Q: What does HSE06 on r2SCAN+rVV10 geometries give for a 180° domain wall on the (010) plane of Pca2_1 Hf0.5Zr0.5O2 (with the tetragonal pattern reversed and the polar layers in register, which is locally Pbca, cations ordered in planes that alternate along a) (remark: not checked against measurements)?
A: The γ_DW is -9.7 mJ/m² and the barrier for the whole domain wall to move one step, with oxygen crossing the cation plane is 246.0 mJ/m².